Simulation summary

Formula	Space group	System	Method	Remark	Result
(101̄0)-oriented MgCd₂Zn₃O₆ surface	No. 157	5.1 Å film	DFT-r2SCAN	-	average nearest-neighbor distance 1.938 Å; z_max − z_min of the slab's atomic positions 3.281 Å; minimum interatomic distance 1.862 Å
(110)-oriented ordered Sc₀.₇₅In₀.₂₅N surface	No. 123	6.8 Å film	DFT-PBE	-	average nearest-neighbor distance 2.214 Å; z_max − z_min of the slab's atomic positions 4.690 Å; minimum interatomic distance 2.166 Å
ThCu₂	-	(101̄1)-oriented film, about 10 Å thick, with Al for the outermost Cu	DFT-PBEsol	-	average nearest-neighbor distance 2.642 Å; out-of-plane distance between the outermost atoms 7.772 Å; distance from a substituted site to the nearest host atom in the film 2.479 Å
(110)-oriented Be₂MnCo surface	No. 225	3.7 Å film	DFT-PBEsol	-	average nearest-neighbor distance 2.223 Å; z_max − z_min of the slab's atomic positions 2.121 Å; minimum interatomic distance 2.171 Å
(001)-oriented ZrTi₂N₃ surface	No. 71	9.3 Å film	DFT-PBE	-	average nearest-neighbor distance 2.105 Å; z_max − z_min of the slab's atomic positions 7.727 Å; minimum interatomic distance 2.034 Å
(101̄0)-oriented hafnium nitride surface	No. 194	5.5 Å film	DFT-PBE	-	average nearest-neighbor distance 2.182 Å; z_max − z_min of the slab's atomic positions 4.017 Å; minimum interatomic distance 2.162 Å
(101̄1)-oriented PtTe surface	No. 166	10.1 Å film	DFT-PBEsol	-	average nearest-neighbor distance 2.571 Å; z_max − z_min of the slab's atomic positions 10.61 Å; minimum interatomic distance 2.561 Å
(010)-oriented MnSbS₂Br surface	No. 12	3.8 Å film	DFT-PBEsol	-	average nearest-neighbor distance 2.439 Å; z_max − z_min of the slab's atomic positions 2.912 Å; minimum interatomic distance 2.412 Å
(112̄0)-oriented MnFe₂Co surface	No. 156	3.7 Å film	DFT-PBEsol	doubtful	average nearest-neighbor distance 2.245 Å; z_max − z_min of the slab's atomic positions 2.288 Å; minimum interatomic distance 2.112 Å
(100)-oriented Ag₃Sn surface	No. 59	9.6 Å film	DFT-PBEsol	-	average nearest-neighbor distance 2.902 Å; z_max − z_min of the slab's atomic positions 7.296 Å; minimum interatomic distance 2.883 Å
(010)-oriented Ta₃CN₂ surface	No. 38	18.3 Å film	DFT-PBEsol	-	average nearest-neighbor distance 2.060 Å; z_max − z_min of the slab's atomic positions 17.32 Å; minimum interatomic distance 1.968 Å
(110)-oriented ordered W₀.₅Mo₀.₅Ge₂ surface	No. 67	8.1 Å film	DFT-PBEsol	-	average nearest-neighbor distance 2.533 Å; z_max − z_min of the slab's atomic positions 7.493 Å; minimum interatomic distance 2.477 Å
SrLa	-	(11-20) film, about 12 Å thick, with Na for the outermost Sr	DFT-PBEsol	-	average nearest-neighbor distance 3.436 Å; out-of-plane distance between the outermost atoms 10.13 Å; distance from a substituted site to the nearest host atom in the film 3.779 Å
HfWO4	-	(010) film, about 10 Å thick ({110} on the underlying tetragonal axes), with S for the outermost O	DFT-PBEsol	-	average nearest-neighbor distance 2.044 Å; out-of-plane distance between the outermost atoms 10.73 Å; distance from a substituted site to the nearest host atom in the film 2.296 Å
Hg2SeTe	P3m1	(11-20) surface, 4.4 Å film	DFT (LDA)	-	average nearest-neighbor distance 2.588 Å; z_max − z_min of the slab's atomic positions 2.949 Å; minimum interatomic distance 2.540 Å
Bi2Sb4Se3Te6	C2/m	sheet, 1 layer	PBE+D3(BJ)	-	average nearest-neighbor distance 2.980 Å; out-of-plane distance between the outermost atoms 7.219 Å; unit-cell parameter a 4.191 Å; unit cell dimension b 21.80 Å
PtPdGeSi	Pmn21	(100) surface, 5.4 Å film	DFT-PBEsol	-	average nearest-neighbor distance 2.405 Å; z_max − z_min of the slab's atomic positions 3.558 Å; minimum interatomic distance 2.359 Å
(101̄0)-oriented wurtzite indium phosphide surface	No. 186	3.6 Å film	DFT (LDA)	-	average nearest-neighbor distance 2.461 Å; z_max − z_min of the slab's atomic positions 1.800 Å; minimum interatomic distance 2.461 Å
(112̄0)-oriented chromium nitride surface	No. 187	9.4 Å film	DFT-PBE	-	average nearest-neighbor distance 1.971 Å; z_max − z_min of the slab's atomic positions 7.988 Å; minimum interatomic distance 1.889 Å
Ni3Sn4	C2/m	(001) surface, 10.0 Å film	DFT-PBEsol	-	average nearest-neighbor distance 2.537 Å; z_max − z_min of the slab's atomic positions 8.120 Å; minimum interatomic distance 2.465 Å
(110)-oriented Sc₃InAlN₅ surface	No. 107	4.5 Å film	DFT-PBEsol	-	average nearest-neighbor distance 2.084 Å; z_max − z_min of the slab's atomic positions 2.360 Å; minimum interatomic distance 1.943 Å
Cd2SSe	P3m1	(11-20) surface, 4.2 Å film	DFT-PBEsol	-	average nearest-neighbor distance 2.482 Å; z_max − z_min of the slab's atomic positions 2.716 Å; minimum interatomic distance 2.449 Å
(100)-oriented ferrous chloride surface	No. 136	8.9 Å film	DFT-PBE	not the ground state	average nearest-neighbor distance 2.409 Å; z_max − z_min of the slab's atomic positions 8.318 Å; minimum interatomic distance 2.368 Å
MnP	Pnma	(001) surface, 5.8 Å film	DFT-PBEsol	-	average nearest-neighbor distance 2.260 Å; z_max − z_min of the slab's atomic positions 5.106 Å; minimum interatomic distance 2.234 Å